{"formula": "CdAl3PbAs5", "sg": "P1", "case": "neutral Cd vacancy", "xc": "r2SCAN with the RPA's correction", "energy of a vacancy of Cd with the RPA's correction [eV]": 3.13}